Calculated properties

SiO2(101) (α-cristobalite, 4.9 single silanols/nm²), band of the Si-O stretch of O bonded to Hf and Si (mixed with the symmetric N-C stretch of CH3 bonded to N; the lower in wavenumber of 2 such; one mode per cell) at the reacting site after the step Hf-O-H* + SiH(NMe2)3 → Hf-O-SiH(NMe2)2* + HNMe2 (earlier: HfCl4 binds at O-H and loses Cl as HCl, then H2O replaces the grafted group's Cl with OH, releasing HCl (three times)), 1.6 nm² surface cell by rev-vdW-DF2 (remark: the product may have lower forms) → mean length of the stretching bonds 1.636 Å